Computed values

r²SCAN+rVV10 predicts that the barium lanthanum selenide BaLa3Se4 (space group P6_3/mmc, no. 194) has an Im ε_inter at ħω = 3 eV of 1.2 and an Im ε_inter at ħω = 5 eV of 7.4.
DFT (r2SCAN) predicts that SrY3Pt8 intermetallic (space group P3m1, no. 156) has an Im ε_inter at ħω = 3 eV of 16 and an Im ε_inter at ħω = 5 eV of 6.1.
DFT (r2SCAN) predicts that CaCo2Zn intermetallic (space group R3m, no. 160) has an Im ε_inter at ħω = 0.5 eV of 56, an Im ε_inter at ħω = 0.75 eV of 30, an Im ε_inter at ħω = 1 eV of 17, an Im ε_inter at ħω = 1.25 eV of 15, an Im ε_inter at ħω = 1.5 eV of 16 and an Im ε_inter at ħω = 2 eV of 16.
DFT (r2SCAN) gives SrCu4SbP2 (space group P4/mmm, no. 123) an Im ε_inter at ħω = 0.5 eV of 44, an Im ε_inter at ħω = 0.75 eV of 46, an Im ε_inter at ħω = 1 eV of 22, an Im ε_inter at ħω = 1.25 eV of 18, an Im ε_inter at ħω = 1.5 eV of 10 and an Im ε_inter at ħω = 2 eV of 7.4.
DFT (r2SCAN) predicts that BaSrCuGe2Si (space group Fmmm, no. 69) has an Im ε_inter at ħω = 0.5 eV of 19, an Im ε_inter at ħω = 0.75 eV of 19, an Im ε_inter at ħω = 1 eV of 9.5, an Im ε_inter at ħω = 1.25 eV of 8.9, an Im ε_inter at ħω = 1.5 eV of 13 and an Im ε_inter at ħω = 2 eV of 15.
DFT (r2SCAN) gives Ba2PdIn4Ga3 intermetallic (space group P-4m2, no. 115) an Im ε_inter at ħω = 0.5 eV of 65, an Im ε_inter at ħω = 0.75 eV of 47, an Im ε_inter at ħω = 1 eV of 24, an Im ε_inter at ħω = 1.25 eV of 21, an Im ε_inter at ħω = 1.5 eV of 27 and an Im ε_inter at ħω = 2 eV of 23.
DFT (r2SCAN) predicts that ordered Hf0.5Ti0.5P (space group P-3m1, no. 164) has an Im ε_inter at ħω = 3 eV of 11 and an Im ε_inter at ħω = 5 eV of 9.4.
DFT (r2SCAN) predicts that La2RhAg intermetallic (space group P2_1/m, no. 11) has an Im ε_inter at ħω = 3 eV of 12 and an Im ε_inter at ħω = 5 eV of 6.4.
DFT (r2SCAN) predicts that MgVRh intermetallic (space group I4/mmm, no. 139) has an Im ε_inter at ħω = 3 eV of 20 and an Im ε_inter at ħω = 5 eV of 7.6.
r²SCAN+rVV10 predicts that the gold tin telluride AuSn3Te4 (space group R3m, no. 160) has an Im ε_inter at ħω = 0.5 eV of 38, an Im ε_inter at ħω = 0.75 eV of 27, an Im ε_inter at ħω = 1 eV of 9.5, an Im ε_inter at ħω = 1.25 eV of 16, an Im ε_inter at ħω = 1.5 eV of 24 and an Im ε_inter at ħω = 2 eV of 40.
DFT (r2SCAN) predicts that ordered VW0.25Mo0.75 (space group Pmmm, no. 47) has an Im ε_inter at ħω = 0.5 eV of 55, an Im ε_inter at ħω = 0.75 eV of 34, an Im ε_inter at ħω = 1 eV of 29, an Im ε_inter at ħω = 1.25 eV of 27, an Im ε_inter at ħω = 1.5 eV of 28 and an Im ε_inter at ħω = 2 eV of 26.
DFT (r2SCAN) gives Hf3Ir2Zn intermetallic (space group Cmmm, no. 65) an Im ε_inter at ħω = 3 eV of 12 and an Im ε_inter at ħω = 5 eV of 13.
DFT (r2SCAN) predicts that Sr3Ag2Sn3 intermetallic (space group Cmcm, no. 63) has an Im ε_inter at ħω = 0.5 eV of 27, an Im ε_inter at ħω = 0.75 eV of 22, an Im ε_inter at ħω = 1 eV of 11, an Im ε_inter at ħω = 1.25 eV of 11, an Im ε_inter at ħω = 1.5 eV of 14 and an Im ε_inter at ħω = 2 eV of 17.
DFT (r2SCAN) gives Pd4Au3In intermetallic (space group I4/mmm, no. 139) an Im ε_inter at ħω = 0.5 eV of 169, an Im ε_inter at ħω = 0.75 eV of 47, an Im ε_inter at ħω = 1 eV of 32, an Im ε_inter at ħω = 1.25 eV of 31, an Im ε_inter at ħω = 1.5 eV of 22 and an Im ε_inter at ħω = 2 eV of 17.
DFT (r2SCAN) gives Ni2ZnGa intermetallic (space group P4/mmm, no. 123) an Im ε_inter at ħω = 0.5 eV of 27, an Im ε_inter at ħω = 0.75 eV of 8.9, an Im ε_inter at ħω = 1 eV of 7.9, an Im ε_inter at ħω = 1.25 eV of 9.7, an Im ε_inter at ħω = 1.5 eV of 12 and an Im ε_inter at ħω = 2 eV of 9.9.
DFT (r2SCAN) predicts that Y3NiRh intermetallic (space group P2_1/m, no. 11) has an Im ε_inter at ħω = 0.5 eV of 58, an Im ε_inter at ħω = 0.75 eV of 41, an Im ε_inter at ħω = 1 eV of 34, an Im ε_inter at ħω = 1.25 eV of 27, an Im ε_inter at ħω = 1.5 eV of 24 and an Im ε_inter at ħω = 2 eV of 19.
DFT (r2SCAN) gives HfZrFeRu (space group F-43m) an Im ε_inter at ħω = 3 eV of 22 and an Im ε_inter at ħω = 5 eV of 12.
DFT (r2SCAN) gives the calcium platinum silicide Ca3Pt4Si4 (space group Immm, no. 71) an Im ε_inter at ħω = 3 eV of 6.5 and an Im ε_inter at ħω = 5 eV of 5.5.
DFT (r2SCAN) gives ordered Hf0.5Ti0.5As (space group P-3m1, no. 164) an Im ε_inter at ħω = 0.5 eV of 39, an Im ε_inter at ħω = 0.75 eV of 28, an Im ε_inter at ħω = 1 eV of 25, an Im ε_inter at ħω = 1.25 eV of 20, an Im ε_inter at ħω = 1.5 eV of 17 and an Im ε_inter at ħω = 2 eV of 12.
DFT (r2SCAN) gives ZrRhP (space group P21/m) an Im ε_inter at ħω = 0.5 eV of 26, an Im ε_inter at ħω = 0.75 eV of 22, an Im ε_inter at ħω = 1 eV of 20, an Im ε_inter at ħω = 1.25 eV of 19, an Im ε_inter at ħω = 1.5 eV of 20 and an Im ε_inter at ħω = 2 eV of 24.
r²SCAN+rVV10 predicts that La6PtSe3S2 (space group C2/m, no. 12) has an Im ε_inter at ħω = 3 eV of 3.1 and an Im ε_inter at ħω = 5 eV of 6.9.
DFT (r2SCAN) gives Ta3V3B4 (space group Amm2) an Im ε_inter at ħω = 3 eV of 17 and an Im ε_inter at ħω = 5 eV of 12.
DFT (r2SCAN) gives PtCu5Ga2 (space group Pbam) an Im ε_inter at ħω = 3 eV of 9.3 and an Im ε_inter at ħω = 5 eV of 7.4.
DFT (r2SCAN) gives Ti5Co4Ga intermetallic (space group P4/mmm, no. 123) an Im ε_inter at ħω = 0.5 eV of 82, an Im ε_inter at ħω = 0.75 eV of 32, an Im ε_inter at ħω = 1 eV of 20, an Im ε_inter at ħω = 1.25 eV of 17, an Im ε_inter at ħω = 1.5 eV of 17 and an Im ε_inter at ħω = 2 eV of 20.
DFT (r2SCAN) predicts that Ca2Pd2Sn3 intermetallic (space group C2/m, no. 12) has an Im ε_inter at ħω = 3 eV of 8.8 and an Im ε_inter at ħω = 5 eV of 7.1.
r²SCAN+rVV10 gives Sr2La4As3N2 (space group I4/mmm, no. 139) an Im ε_inter at ħω = 0.5 eV of 2.8, an Im ε_inter at ħω = 0.75 eV of 1.0, an Im ε_inter at ħω = 1 eV of 0.37, an Im ε_inter at ħω = 1.25 eV of 0.25, an Im ε_inter at ħω = 1.5 eV of 2.4 and an Im ε_inter at ħω = 2 eV of 5.6.
DFT (r2SCAN) predicts that the francium europium fluoride Fr2EuF4 (space group I4/mmm, no. 139) has an Im ε_inter at ħω = 3 eV of 0.32 and an Im ε_inter at ħω = 5 eV of 0.04.
DFT (r2SCAN) gives YAuGa2 intermetallic (space group Cmcm, no. 63) an Im ε_inter at ħω = 0.5 eV of 26, an Im ε_inter at ħω = 0.75 eV of 19, an Im ε_inter at ħω = 1 eV of 29, an Im ε_inter at ħω = 1.25 eV of 36, an Im ε_inter at ħω = 1.5 eV of 32 and an Im ε_inter at ħω = 2 eV of 24.
r²SCAN+rVV10 gives the gallium zirconium telluride GaZr2Te4 (space group P2/m, no. 10) an Im ε_inter at ħω = 3 eV of 8.0 and an Im ε_inter at ħω = 5 eV of 9.8.
DFT (r2SCAN) predicts that Mg4Pd (space group I41/a) has an Im ε_inter at ħω = 3 eV of 3.1 and an Im ε_inter at ħω = 5 eV of 1.7.
DFT (r2SCAN) gives the platinum cadmium phosphide Pt5CdP (space group P4/mmm, no. 123) an Im ε_inter at ħω = 3 eV of 13 and an Im ε_inter at ħω = 5 eV of 6.7.
DFT (r2SCAN) gives La4IrPd2 intermetallic (space group C2/m, no. 12) an Im ε_inter at ħω = 0.5 eV of 63, an Im ε_inter at ħω = 0.75 eV of 35, an Im ε_inter at ħω = 1 eV of 28, an Im ε_inter at ħω = 1.25 eV of 22, an Im ε_inter at ħω = 1.5 eV of 21 and an Im ε_inter at ħω = 2 eV of 16.